W₂MoSi₆ in C222, (100)-plane biaxial strain: -1.2%; HSE06 hybrid DFT; computed band-gap energy 0.28 eV
BaCaTi₂O₆ in Pmm2; DFT (PBE); computed band-gap energy 2.18 eV
Cs₂LaYZn₂Te₆ in C2/m, +2% [001] uniaxial strain; r2SCAN meta-GGA; computed band-gap energy 1.92 eV
ZnGe₂HfO₅ in P3m1; DFT-LDA; computed band-gap energy 0.39 eV
paraelectric LiNbO₃; PBE0@PBE; computed band-gap energy 5.27 eV; vs experiment: LiNbO3 (R3c): band gap 4.0 eV (approximate value)
SiC in P6̄m2, +2% axial strain along [11̄00] at fixed cross-section; rev-vdW-DF2; computed band-gap energy 1.48 eV; vs experiment: unstrained SiC (hexagonal, P63mc): band gap 3.26 eV
SnPb₃Se₂Te₂ in Pm; DFT (PBEsol); computed band-gap energy 0.29 eV
HfGeSi₄N₈ in I4̄, +1.5% axial strain along [001] at fixed cross-section; GFN1-xTB (tight binding); computed band-gap energy 2.09 eV
ordered Sn₀.₂Si₀.₈ in R3m, +2.4% equibiaxial strain in (0001), other strain components zero; HSE06 hybrid DFT; computed band-gap energy 0.71 eV
Rb₂PNO₆ in Pm; HSE06@PBE; computed band-gap energy 5.09 eV
NaZnHCl₂ in Pmmm, at 10 GPa; HSE06@PBE; computed band-gap energy 3.49 eV
α-CsPbBr₃, at 1.5 GPa; GW (G0W0@PBE); computed band-gap energy 2.15 eV
MnAu in C2/m, -1.5% equibiaxial strain in (100), other strain components zero; DFT (PBE); computed band-gap energy 0.00 eV; vs experiment: unstrained MnAu (phase not stated): band gap 0 eV (metallic, no gap)
YIn₂N₃ in P3̄m1; PBE+D2; computed band-gap energy 0.73 eV
wurtzite AlAs in P6₃mc; GLLB-SC; computed band-gap energy 2.93 eV; vs experiment: AlAs (F-43m): band gap 2.17 eV (298 K)
Cs₃RbPt₂Cl₁₂ in P4̄m2, [001]–[100] shear strain: +6.75%; HSE06 hybrid DFT; computed band-gap energy 3.41 eV